formula; space group; case; method; remark; result
OH on Rh(111) with 1.9 preadsorbed MeCp ligands per nm²; -; lateral cell area: 1.57 nm²; optB88-vdW//rev-vdW-DF2; "the same calculation in rev-vdW-DF2 missed its lab check on clean surfaces; the clean surface's cell may differ in width"; change in adsorbate binding energy from the clean surface (positive = weakened, negative = strengthened) -0.03 eV
reaction Al(CH3CH(CH2)CH3)2(acac)* → Al(CH3CH(CH2)CH3)(acac)* + CH3CH(CH2)CH3* on Al/Cu-terminated θ-CuAl2(101); -; acac: acetylacetonate; RPBE//rev-vdW-DF2; this method puts whole depositions too far uphill; reaction energy relative to isolated adsorbed species, without coadsorbate interactions -0.83 eV
Pt adatom at a close-packed V(110) step; -; -; RPBE; "the same calculation in r2SCAN+rVV10 missed its lab check on barriers; the program warned about an electronic state"; "terrace migration energy for hopping, upper terrace 0.427 eV; step-descent barrier by hopping, from the upper step edge 1.162 eV; interlayer diffusion barrier by the exchange (push-out) mechanism, from the upper step edge 0.360 eV"
hexagonal Ti2AlC; P63/mmc; hafnium diffusing by the vacancy mechanism, Al-site substitutional–vacancy pair, vacancy also on the Al site; optB86b-vdW on r2SCAN geometries; "the same calculation in r2SCAN missed its lab check; an upper bound"; E_a for diffusion at constant c_v 0.93 eV
HZO; Pc; aluminum replacing hafnium next to carbon replacing oxygen (AlHf–CO), C1-symmetry defect of charge +3 at a 3-fold coordinated oxygen site, polar orthorhombic structure with alternating (001) layers of hafnium and zirconium; r2SCAN meta-GGA; -; "interatomic distance d_C–O from the defect C, averaged over 2 adjacent O atoms 1.296 angstrom; interatomic distance d_Al–O from the defect Al, averaged over 3 adjacent O atoms 1.832 angstrom; total magnetic moment (spin contribution) 0 Bohr magnetons"
hexagonal boron nitride; -; beryllium replacing boron next to silicon replacing boron (BeB–SiB), defect charge -1, spin quantum number S = 1/2, quasi-C1 symmetry, lattice fixed at experiment; PBEsol on HSE06 geometries; this charge is never the stable one; "total spin-up minus spin-down population of the B atoms 0.15 electrons; total spin-up minus spin-down population of the Be atoms 0.01 electrons; total spin-up minus spin-down population of the N atoms 0.32 electrons; total spin-up minus spin-down population of the Si atoms 0.53 electrons"
CH4 on clean TaC(100); -; associative (non-dissociative) adsorption at 0.78 nm⁻²; vdW-DF2; the same calculation in r2SCAN+rVV10 missed its lab check; electronic adsorption energy ΔE_ads, exothermic negative -0.14 eV
clean InP (110); -; reaction Bi (adatom) + P (top layer) → Bi (top layer) + P (adatom) (an adatom's exchange into the top layer), lateral cell area of 1.47 nm²; rev-vdW-DF2//r2SCAN+rVV10; not checked against measurements; "activation energy 1.04 eV; reverse barrier relative to an intermediate state 0.40 eV"